First-principles data

amorphous InGaZnO4 (a-InGaZnO4), O atom (bonded to 1 In and 2 Ga; 2.37 Å from the defect) at an O vacancy holding two H (charge +2; as one H on metal and a hydroxyl; the missing O was bonded to 2 In and 1 Ga; nearest metals Ga at 1.8 Å, In at 2.1 Å, In at 3.0 Å, Ga at 3.7 Å and Ga at 3.7 Å) | DFT (r2SCAN) (remark: not checked against measurements; a learned potential made the glass; without the cell's charged background, about 0.2 eV higher per unit of positive charge; with the core hole its sign may differ) | initial-state oxygen 1s core-electron binding energy minus its mean value in the film without defects: 0.44 eV | initial-state O 1s core-level binding energy shift relative to the same atom in the defect-free structure: 0.44 eV